Calculations on GaCo5B2 (Immm, orthorhombic) with MACE-MPA-0 (machine-learned potential) yield an enthalpy of formation of -0.20 eV/atom.
Calculations on Ga4Rh (P-421c, tetragonal) with BLYP (remark: doubtful: it includes the strain energy of another functional's geometry) yield an enthalpy of formation of -0.11 eV/atom.
Calculations on Sn2In3RhSc3 (P-62m, hexagonal) with r2SCAN yield an enthalpy of formation of -0.61 eV/atom.
Calculations on Zn5Cu4Rh (P4/mmm, tetragonal) with r²SCAN+SOC (remark: doubtful: it includes the strain energy of another functional's geometry) yield an enthalpy of formation of -0.18 eV/atom.
With r²SCAN+SOC, we obtain for CdZn4Se2Te3 (R3m) (remark: doubtful: it includes the strain energy of another functional's geometry) an enthalpy of formation of -0.62 eV/atom.
With HSE06, we obtain for Hf2ZnC (Cmcm) (remark: doubtful: it includes the strain energy of another functional's geometry) an enthalpy of formation of -0.68 eV/atom.
With PBEsol, we obtain for ordered Ba0.25Sr0.75Si2 (P-3m1, trigonal) an enthalpy of formation of -0.42 eV/atom.
With HSE06, we obtain for Hf5CN4 (C2/m) (remark: doubtful: it includes the strain energy of another functional's geometry) an enthalpy of formation of -1.67 eV/atom.
With HSE06, we obtain for In3Au2PtY3 (P-62m, hexagonal) (remark: doubtful: it includes the strain energy of another functional's geometry) an enthalpy of formation of -0.98 eV/atom.
With MACE-MPA-0 (machine-learned potential), we obtain for Ni2Pt5Fe3 (P2/m, monoclinic) an enthalpy of formation of -0.21 eV/atom.
With r2SCAN, we obtain for SnAg2CaS4 (I-42m, tetragonal) an enthalpy of formation of -0.83 eV/atom.
With HSE06, we obtain for Mg4ZrAg5 (P4/mmm) (remark: doubtful: it includes the strain energy of another functional's geometry) an enthalpy of formation of -0.17 eV/atom.
Calculations on Ir4SbAs3Te4 (P1, triclinic) with PBEsol (remark: doubtful: two programs disagree under PBEsol) yield an enthalpy of formation of -0.43 eV/atom.
With r²SCAN+SOC, we obtain for IrRu2Si3 (P4/mmm, tetragonal) an enthalpy of formation of -0.49 eV/atom.
Calculations on NiY2Si2 (C2/m, monoclinic) with r2SCAN (remark: doubtful: it includes the strain energy of another functional's geometry) yield an enthalpy of formation of -0.86 eV/atom.
With r2SCAN, we obtain for BaSrIr2O6 (P3m1) an enthalpy of formation of -1.78 eV/atom.